1. bare Si(100), with buckled dimers (p(2×2)) versus amorphous Si2N2O with 1.7 NH2, 3.4 OH and 3.4 NH per nm², initial uptake of PH3 with no inhibitor, precursor at 10 Pa: transition-state theory on optB88-vdW//r2SCAN+rVV10 (no better than guessing on published processes) (remark: r2SCAN+rVV10 missed its lab check on sticking probabilities; first steps on ideal surfaces, not a film's selectivity; one patch of a glass that a learned potential made; the limits are for a further step that takes 1 s or no time; the slab has a lower form; this approach missed its lab check on selectivity; uptake on bare Si may be too low) lower-bound log10 uptake selectivity (rate on bare Si over rate on Si2N2O) at 400 °C 13.4, lower-bound log10 uptake selectivity (rate on bare Si over rate on Si2N2O) at 500 °C 10.0, lower-bound log10 uptake selectivity (rate on bare Si over rate on Si2N2O) at 600 °C 7.4, log10 uptake rate ratio (bare Si/Si2N2O, 400 °C, upper bound) 18.1, log10 uptake rate ratio (bare Si/Si2N2O, 500 °C, upper bound) 16.7, log10 uptake rate ratio (bare Si/Si2N2O, 600 °C, upper bound) 15.2